Computed values

| Crystal | Space group | System | Theory | Remark | Result |
|---|---|---|---|---|---|
| RuNi2Al3 | P4/mmm | - | PBEsol+DMFT | - | calculated band gap 0.0 eV |
| D022 TiAl3 | I4/mmm | - | HSE06 | - | volume 16 Å³ per atom |
| Hg2 Pb1 S3 | P3m1 | in the unit cell of PbCd₂S₃ | r2SCAN | doubtful | hole mass (harmonic mean over directions) 0.709 m_e |
| Fe1 O6 Sr2 Y1 | Fm3̄m | - | HSE06 | - | bulk modulus 151 GPa |
| I2 Mg1 O2 Sr2 | C2/m | biaxially strained by +1% in the (001) plane | HSE06 | - | longest distance from Mg to its first shell of neighbours 1.910 Å; strain normal to the (001) plane -1.185 % |
| Cu1 Mo2 Ti1 | P4mm | - | PBEsol | - | volume 15 Å³ per atom |
| Zr3Ti3GaBi2 | P-62m | - | LDA | - | density of states within about 0.2 eV of the Fermi level 0.362 states/eV per atom |
| Ca2 O6 S1 Zn1 | R3̄ | - | LDA | doubtful: it includes the strain energy of another functional's geometry | energy of formation -2.3 eV per atom |